K2RbCsOCl2 (No. 107) by r2SCAN+rVV10 => effective mass of electrons 0.47 m₀
CsAlO2 (Fd-3m) by r2SCAN => effective mass of electrons 0.36 m₀
C18H12 (No. 15) by r2SCAN+rVV10 => effective mass of electrons 1.60 m₀
C16H12N2O5 (P-1) by r2SCAN+rVV10 => effective mass of electrons 9.80 m₀
RbLuN4H8 (No. 15) by r2SCAN => effective mass of electrons 0.47 m₀
Rh5MnS8 (No. 216) by r2SCAN => effective mass of electrons 1.70 m₀
C5H2Br2S3 (No. 14) by r2SCAN+rVV10 => effective mass of electrons 2.30 m₀
BiGd3O7 (No. 63) by r2SCAN => effective mass of electrons 0.73 m₀
VNiK2S4 (No. 70) by r2SCAN => effective mass of electrons 26.00 m₀
CuLu2CsS4 (No. 63) by r2SCAN => effective mass of electrons 0.60 m₀
MgLiNaSi (No. 216) by r2SCAN => effective mass of electrons 0.26 m₀
C2H4N3O4PZn (No. 29) by r2SCAN+rVV10 => effective mass of electrons 2.90 m₀
Sr6FeC2N7 (No. 18) by r2SCAN => effective mass of electrons 1.50 m₀
MgCuRb2Cl5 (No. 36) by r2SCAN+rVV10 => effective mass of electrons 0.43 m₀
InTi2P3O12 (No. 167) by r2SCAN+U => effective mass of electrons 9.50 m₀
K3Ce2TiSe6 (C2/m) by r2SCAN+rVV10 => effective mass of electrons 2.40 m₀
CuBi2AgO2S2 (No. 115) by r2SCAN => effective mass of electrons 0.31 m₀
BaNi(CO3)2 (R-3) by r2SCAN+U => effective mass of electrons 5.40 m₀
W2AgBaO8 (No. 2) by r2SCAN => effective mass of electrons 3.50 m₀
K3BiO3 (I-43m) by r2SCAN => effective mass of electrons 2.40 m₀
ThSO6H2 (No. 62) by r2SCAN => effective mass of electrons 36.00 m₀
NpNa5O4 (No. 12) by r2SCAN => effective mass of electrons 0.83 m₀
CdNi2Cl6 (P-31m) by r2SCAN+U+rVV10 => effective mass of electrons 49.00 m₀
C4H7N5O (No. 2) by r2SCAN+rVV10 => effective mass of electrons 2.20 m₀
Na4NiU3N8 (C2/m) by r2SCAN => effective mass of electrons 5.40 m₀
Bi2Ba3Te2S4 (No. 166) by r2SCAN+rVV10 => effective mass of electrons 0.28 m₀
TiCuPSe5 (No. 2) by r2SCAN+rVV10 => effective mass of electrons 1.50 m₀
Ag3CsSe2 (No. 12) by r2SCAN+rVV10 => effective mass of electrons 0.21 m₀
CdHgSe2 (No. 115) by r2SCAN+rVV10 => effective mass of electrons 0.03 m₀
C6H6N4O4 (No. 9) by r2SCAN+rVV10 => effective mass of electrons 4.10 m₀
CsMg4BiSb2 (P4/mmm) by r2SCAN+rVV10 => effective mass of electrons 0.36 m₀
PbTlI3 (No. 63) by r2SCAN+rVV10 => effective mass of electrons 0.37 m₀